We ran PBE+U on Pt substituting for Mn in Li3MnO2F2 [Cmmm] (1 in 4) and found that its net spin moment of the cell is 3 μB and its largest spin moment on one atom is 3.836 μB.
We ran PBE+D3(BJ) on a sheet of CdBiO2Cl [P21/m] (2 layers) and found that its mean distance to the nearest neighbour is 2.241 Å, its height between the outermost atoms is 12.13 Å and its mean spacing of the layers is 6.037 Å.
When the zinc-blende MgSe (110) surface (8.4 Å film) is calculated with rSCAN, the surface energy is 0.52 J/m2.
We ran r2SCAN on a Cd(In) center (site 3 of 3) in ordered In₁.₅Al₀.₅O₃ [No. 146] (1 in 12) and found that its substitution energy is 3.20 eV.
We ran PBE on the zinc-blende ZnS (110) surface (7.6 Å film) (remark: doubtful: it includes the strain energy of another functional's geometry) and found that its surface energy is 0.41 J/m2.
When the rock-salt ScSb (001) surface (14.7 Å film) is calculated with PBEsol, the density of states within about 0.2 eV of the Fermi level is 0.184 states/eV per atom.
Experimentally, SiO2 (phase not stated) has an electron affinity of 0.9 eV. When the (0001) surface of α-quartz SiO2 [P3221] (12.7 Å film) is calculated with r2SCAN, the electron affinity is 4.19 eV.
We ran PBEsol on a Ti(Sc) center in MgSc₂S₄ [No. 141] (1 in 8) (remark: doubtful: the moment doesn't fit the electron count, so bands are partly filled on this k-mesh) and found that its net spin moment of the cell is 0.776 μB and its largest spin moment on one atom is 0.543 μB.
We ran PW91 on a (11-20) film of Ge3C (about 7 Å thick) and found that its electron affinity is 3.99 eV.
We ran PBEsol on a Ga(Ge) center (next to 2 Se and 1 Te) in a sheet of ordered GeSe₀.₇₅Te₀.₂₅ (1 in 16) (remark: doubtful: the k-mesh, or the interpolation on it, may be too coarse) and found that its calculated widest gap near the Fermi level is 0.700 eV and its calculated gap between filled and empty levels is 0.000 eV.
We ran r²SCAN+D3(BJ)-ATM on a nanosheet of CaCdBr₄ [No. 10] (2 layers) and found that its cleavage energy is 0.16 J/m2.
We ran LDA on a neutral Ga vacancy (6-fold site) in GaAlO3 [P1] (30-atom cell, from the pure elements) (remark: doubtful: it includes the strain energy of another functional's geometry) and found that its formation energy is 10.13 eV.